Crystal	Symmetry	Case	Method	Remark	Result
Zn4OTe3	#215	under biaxial strain of -1.5% in the (001) plane	AM05	doubtful	electronic density of states near the Fermi level (within about 0.2 eV) 0.196 states/eV per atom
CuSnAsTe	#160	-	LDA	-	lowest zone-centre optic mode frequency (negative when imaginary) 38.94 cm-1